1. hydroxylated m-HfO2(-111) with 2.3 terminal OH, 2.3 bridging OH and 2.3 H2O per nm², surface Hf atom (bonded to 6 O; 2.3 Å below the adsorbate-free surface's top heavy atom) beside intact adsorbed Hf(NEtMe)4, coverage 0.76 per nm²: r2SCAN on r2SCAN+rVV10 geometries (remark: at best metastable, as a reacted form is lower; a bond of the surface opens) Q_Bader of Hf (ground state) 2.61 e, QTAIM charge of Hf in the presence of the core hole, including the hole's charge 2.75 e